Formula & Symmetry & Theory & Remark & Alloy formation enthalpy from the Pnma parent compounds MgTiO3 and MgZrO3 [meV atom⁻¹] \\
\hline
Mg4ZrTi3O12 & P-1 & rigid-ion Morse (force field) & doubtful: the cell and its end members may not have kept one structure & 5.330 \\
Mg4Zr3TiO12 & P-1, #2 & rSCAN & doubtful: it includes the strain energy of another functional's geometry & 9.217 \\